DFT results

Calculations on an In atom (neighbours O at 2.04, 2.05, 2.10, 2.16 and 2.35 Å; nearest metal In at 3.07 Å; 2.32 Å from the defect) at interstitial H (charge +1; as a hydroxyl; nearest metals In at 2.3 Å, Ga at 2.4 Å, Ga at 2.7 Å, In at 3.0 Å and In at 3.2 Å) in amorphous In-Ga oxide (In:Ga = 2:1) with r²SCAN (remark: not checked against measurements; a learned potential made the glass; without the cell's charged background, about 0.2 eV higher per unit of positive charge; with the core hole its sign may differ) yield an initial-state In 1s binding-energy shift (relative to its element's mean in the defect-free film) of -0.03 eV and an initial-state In 1s binding-energy shift (relative to the same atom without the defect) of 0.24 eV.
With r²SCAN, we obtain for an In atom (bonded to 5 O; 3.18 Å from the defect) at interstitial H (charge -1; as a hydroxyl; nearest metals In at 2.5 Å, In at 2.7 Å, In at 2.8 Å, Ga at 2.8 Å and Ga at 2.9 Å) in a-InGaZnO (In:Ga:Zn = 10:1:1) (remark: not checked against measurements; a learned potential made the glass; it may ionize in a larger cell; metals trap two of the electrons, and in HSE06 such forms are almost never as stable as charge +1; without the cell's charged background, about 0.2 eV higher per unit of positive charge; with the core hole its sign may differ) an initial-state In 1s binding-energy shift (relative to its element's mean in the defect-free film) of 0.40 eV and an initial-state In 1s binding-energy shift (relative to the same atom without the defect) of -0.16 eV.
With r²SCAN, we obtain for an In atom (bonded to 6 O; to 5 O without the defect; 3.83 Å from the defect) at interstitial H (charge -1; as H on metal; nearest metals Zn at 1.6 Å, In at 1.9 Å, In at 3.0 Å, In at 3.4 Å and In at 3.5 Å) in amorphous In-Ga-Zn oxide (In:Ga:Zn = 3:1:1) (remark: not checked against measurements; a learned potential made the glass; usually not the lowest form at this charge; without the cell's charged background, about 0.2 eV higher per unit of positive charge; with the core hole its sign may differ) an initial-state In 1s binding-energy shift (relative to its element's mean in the defect-free film) of 0.20 eV and an initial-state In 1s binding-energy shift (relative to the same atom without the defect) of -0.18 eV.
With r²SCAN, we obtain for an In atom (bonded to 6 O; 2.92 Å from the defect) at interstitial H (charge +1; as a hydroxyl; nearest metals In at 2.6 Å, In at 2.7 Å, In at 2.8 Å, In at 2.9 Å and In at 3.1 Å) in amorphous In-Zn mixed oxide with a molar In-to-Zn ratio of 5:1 (remark: not checked against measurements; a learned potential made the glass; without the cell's charged background, about 0.2 eV higher per unit of positive charge; with the core hole its sign may differ) an initial-state In 1s binding-energy shift (relative to its element's mean in the defect-free film) of -0.29 eV and an initial-state In 1s binding-energy shift (relative to the same atom without the defect) of 0.07 eV.